- Hf5Os4Co [P4/mmm], -3% biaxial strain in the (001) plane: DFT-PBEsol (remark: doubtful) net moment 0.1 μB per atom
- MnTiF6 [Fm-3m], -1.5% biaxial strain in the (111) plane: DFT-r2SCAN net moment 0.6 μB per atom
- FeBi$_{2}$PbO$_{6}$ [R3]: DFT-PBEsol net moment 0.2 μB per atom
- Mn6GaGe [P-6m2]: DFT-r2SCAN net moment 2.6 μB per atom
- Pd$_{2}$Ni [I4/mmm], spins ferromagnetic: DFT-r2SCAN net moment 0.5 μB per atom
- Cr$_{3}$As$_{2}$O$_{8}$ [P$\bar{1}$], on the lattice of Cu3As2O8: DFT-PBEsol net moment 0.9 μB per atom
- MnTe [P4/nmm]: PBEsol+SOC (remark: not the ground state) net moment 0.8 μB per atom
- LiNbCoAl [P42/mmc]: DFT-HSE06 net moment 0.2 μB per atom
- FeCo3Ni2 [Amm2]: DFT-PBEsol net moment 1.4 μB per atom
- FeCuNi$_{3}$ [Imm2]: DFT-HSE06 net moment 1.1 μB per atom
- MnCo$_{4}$Te$_{6}$ [R$\bar{3}$], -1% biaxial strain in the (0001) plane: DFT-r2SCAN (remark: not the ground state) net moment 0.7 μB per atom
- LiMgLa$_{2}$Co$_{2}$Si$_{4}$ [C222]: r2SCAN+rVV10 net moment 0.3 μB per atom
- Fe$_{3}$Co$_{4}$ [R3]: DFT-r2SCAN net moment 2.2 μB per atom
- K$_{2}$MnF$_{4}$ [Fmmm]: DFT-HSE06 net moment 0.0 μB per atom
- FeCoAl [P6$_{3}$/mmc]: EV93 net moment 1.1 μB per atom
- LuVBiO [Pmma]: SCAN+rVV10 net moment 0.0 μB per atom
- Co4PtMn3 [R3m]: DFT-PBEsol (remark: doubtful) net moment 0.5 μB per atom
- tetragonal yttrium manganese tin silicide YMn2SnSi [I4mm], +2% uniaxial strain parallel to [110]: DFT-PBEsol net moment 0.0 μB per atom
- MnFe$_{3}$Ni$_{12}$ [P4/mmm], +1% uniaxial strain along [110]: DFT-HSE06 net moment 1.5 μB per atom
- AgFeSnSe4 [Imma], +2% biaxial strain in the (001) plane, other dimensions held: DFT-PBEsol net moment 0.1 μB per atom
- MnFeRhGe [F$\bar{4}$3m]: DFT-r2SCAN net moment 1.1 μB per atom
- Nb$_{2}$Ru$_{7}$Co [P3m1]: HSEsol net moment 0.2 μB per atom
- GaCoF$_{6}$ [R$\bar{3}$], -0.75% uniaxial strain along [0001]: DFT-HSE06 net moment 0.5 μB per atom
- Fe$_{3}$B [I$\bar{4}$2m], -2.4% biaxial strain in the (100) plane: HISS net moment 2.0 μB per atom
- HfPdMn [I4mm]: DFT-r2SCAN net moment 0.0 μB per atom
- FeSnPb [Ima2], spins ferromagnetic: HISS net moment 0.9 μB per atom
- W$_{2}$VO$_{6}$ [P4$_{2}$/mnm]: DFT-HSE06 net moment 0.3 μB per atom
- CaNiO$_{2}$ [P4/mmm]: WC net moment 0.1 μB per atom
- MnGeSe$_{4}$ [C2/m], spins alternating (010) planes: r2SCAN+rVV10 net moment 0.0 μB per atom
- KSmSe2 [R-3m]: MS-PBEl net moment 1.2 μB per atom
- VFeCoNi [Pmmm], on the lattice of VFeCoAg: DFT (LDA) (remark: doubtful) net moment 0.5 μB per atom
- FeCoPtPd [Pmmm], on the lattice of FeCoPtNi: MS2 net moment 1.4 μB per atom